Computed values

Hf3Ni4Ge2Si2 (Immm); GAM; V/N: 14 Å³/atom
trigonal MoTa$_{2}$W$_{9}$ (P$\bar{3}$m1); EAM (force field); V/N: 16 Å³/atom
CsK2InF4 (Cm); HSE06 hybrid DFT; V/N: 24 Å³/atom
rhombohedral La$_{2}$LuO$_{6}$Y (R3); HSE06 hybrid DFT; V/N: 16 Å³/atom
Sc3IrGa2Al3 (P-62m); PET-OMat-S (machine-learned potential); V/N: 18 Å³/atom
hexagonal AlCCrZr (P$\bar{6}$m2); DFT (PBEsol); V/N: 14 Å³/atom
rhombohedral Cu$_{7}$In$_{6}$ (R$\bar{3}$m); r2SCAN+D3(BJ)-ATM; V/N: 16 Å³/atom
triclinic Br$_{2}$Pb$_{3}$SeTe (P$\bar{1}$); r2SCAN meta-GGA; V/N: 37 Å³/atom